Calculated properties

## MnPd₂PtO₆ in Cmmm, +1.5% biaxial strain in the (001) plane
MACE-MPA-0 (machine-learned potential) results
ΔE vs. the undeformed cell: 4.103 meV/atom
mean in-plane stress σ∥ (positive = tensile): 3.768 GPa

## In₃BN₃P in P3m1, +1% biaxial strain in the (11-20) plane
AM05 results
ΔE vs. the undeformed cell: 2.341 meV/atom
mean in-plane stress σ∥ (positive = tensile): 2.712 GPa

## Rb3K3TeS2Se3 in R3, +0.75% uniaxial strain along [1-100]
DFT (r2SCAN) results
ΔE vs. the undeformed cell: 0.130 meV/atom
applied uniaxial stress (σ > 0 for tension): 0.154 GPa

## cubic antiperovskite Ca₃GeO, +1.5% uniaxial strain along [001], other dimensions held
PET-OMat-S (machine-learned potential) results
ΔE vs. the undeformed cell: 1.683 meV/atom
applied uniaxial stress (σ > 0 for tension): 1.678 GPa

## LaLuNb₂O₈ in Cm, +2% biaxial strain in the (001) plane, other dimensions held
r²SCAN+rVV10 results
ΔE vs. the undeformed cell: 10.39 meV/atom
mean in-plane stress σ∥ (positive = tensile): 5.940 GPa

## ordered BeSnP₀.₅As₁.₅ in C2, +3% biaxial strain in the (001) plane
DFT (r2SCAN) results
ΔE vs. the undeformed cell: 16.58 meV/atom
mean in-plane stress σ∥ (positive = tensile): 3.936 GPa

## ordered MgS₀.₄Te₀.₆ in I4̄m2, +3.6% shear strain between [110] and [001]
DFT (PBEsol) results
ΔE vs. the undeformed cell: 2.056 meV/atom
shearing stress: 0.646 GPa

## NaInSnF₆ in P312, +1% biaxial strain in the (0001) plane, other dimensions held
SevenNet-0 (machine-learned potential) results
ΔE vs. the undeformed cell: 0.710 meV/atom
mean in-plane stress σ∥ (positive = tensile): 0.594 GPa

## ordered Cd₀.₇₅Zn₀.₂₅S₀.₇₅Te₀.₂₅ in P3m1, +1.5% biaxial strain in the (0001) plane
DFT (PBEsol) results
ΔE vs. the undeformed cell: 3.063 meV/atom
mean in-plane stress σ∥ (positive = tensile): 1.267 GPa

## LiBeAs in P4/nmm, +3% biaxial strain in the (100) plane
DFT (PBEsol) results
ΔE vs. the undeformed cell: 10.62 meV/atom
mean in-plane stress σ∥ (positive = tensile): 3.843 GPa

## kesterite Cu2ZnGeS4 in I-4, +3% biaxial strain in the (110) plane, other dimensions held
MACE-MPA-0+D3(BJ) (machine-learned potential) results
ΔE vs. the undeformed cell: 18.28 meV/atom
mean in-plane stress σ∥ (positive = tensile): 4.972 GPa

## Sr₈RuIr₃ in Pm3̄m, +2% uniaxial strain along [111], other dimensions held
DFT-LDA results
ΔE vs. the undeformed cell: 2.058 meV/atom
applied uniaxial stress (σ > 0 for tension): 1.129 GPa

## AlBAs₂ in P4̄m2, -1.5% biaxial strain in the (001) plane
DFT (PBEsol) results
ΔE vs. the undeformed cell: 4.523 meV/atom
mean in-plane stress σ∥ (positive = tensile): -2.764 GPa

## ZrPdSn in F-43m, +1% biaxial strain in the (111) plane
DFT (r2SCAN) results
ΔE vs. the undeformed cell: 3.164 meV/atom
mean in-plane stress σ∥ (positive = tensile): 2.347 GPa

## ZnAsS₃ in C2/m, +1.5% biaxial strain in the (001) plane, other dimensions held
rVV10 results
ΔE vs. the undeformed cell: 3.975 meV/atom
mean in-plane stress σ∥ (positive = tensile): 1.903 GPa

## tungsten digermanide in I4/mmm, +1% biaxial strain in the (001) plane
SevenNet-l3i5 (machine-learned potential) results
ΔE vs. the undeformed cell: 3.164 meV/atom
mean in-plane stress σ∥ (positive = tensile): 3.203 GPa